Ir₂BeAl (331) in Fm3̄m, #225
functional: r2SCAN
surface energy per unit area: 2.93 J/m2

half-Heusler HfPdSn (110) in F4̄3m, #216
functional: r2SCAN+rVV10
surface energy per unit area: 2.10 J/m2

Ba3SbO in Pm-3m, (100) surface
functional: r2SCAN+rVV10
surface energy per unit area: 0.48 J/m2

Zr₂ReTc (111) in Fm3̄m, #225
functional: r2SCAN+rVV10
surface energy per unit area: 2.82 J/m2

CsBa₂Sn₆ (0001) in P3̄m1, #164, alternative termination
functional: PBE
surface energy per unit area: 0.34 J/m2

MgMoO₃ (211) in P1̄, #2
functional: r2SCAN
surface energy per unit area: 1.64 J/m2

Li₂BeO₂ (103) in I4̄2d, #122
functional: r2SCAN
surface energy per unit area: 1.25 J/m2

Ba₃BiBO₃ (101̄2) in P6₃/mmc, #194
functional: r2SCAN+rVV10
surface energy per unit area: 0.78 J/m2

KSc₂F₇ (110) in Cmmm, #65
functional: r2SCAN
surface energy per unit area: 0.37 J/m2

PtBe (310) in Pm3̄m, #221
functional: PBE
surface energy per unit area: 1.77 J/m2

TlScTe₂ (0001) in P3̄m1, #164
functional: r2SCAN+rVV10
surface energy per unit area: 0.30 J/m2

ScRe₂ (0001) in P6₃/mmc, #194
functional: PBE
surface energy per unit area: 2.53 J/m2